Computed values

Ta3ZrC4 (space group Pm-3m) (using the Ta3MoC4 cell parameters) was studied in DFT (LDA), where its average DOS within approximately ±0.2 eV of the Fermi level equals 0.279 states/eV per atom. TiPd (space group Pm-3m) (under 16 GPa) was studied in hybrid DFT (HSE06), where its average DOS within approximately ±0.2 eV of the Fermi level equals 0.854 states/eV per atom and its Fermi velocity averaged over the Fermi surface equals 5.838 10⁵ m/s. Within hybrid DFT (HSE06), La4Ge2SSe (space group P2/m) is found to have a calculated energy gap of 0.00 eV. Within DFT-PBEsol, CuPtO2 (space group R-3m) is found to have a formation enthalpy of -0.53 eV per atom.